Task: estimate the PBE result for a neutral indium vacancy (VIn) in InGa2N3 (I-4m2) (30-atom cell, from the pure elements) (remark: doubtful: it includes the strain energy of another functional's geometry).
Answer: formation energy 4.92 eV